DFT results

compound & method & remark & Em of the Mo–vacancy complex on Ru sites, ∥ [0001] [eV] & Em of the Mo–vacancy complex on Ru sites, ∥ [4-510] [eV] \\
\hline
Mo diffusion along the Σ7 (21-30)[0001] symmetric tilt grain boundary in hcp Ru & DFT (PBEsol) & the same calculation in r2SCAN missed its lab check & 1.65 & 2.69 \\